GGA-PBEsol gives AlBaZn2 (R3m) (remark: without LO-TO splitting) a top zone-centre optical mode of 256 1/cm.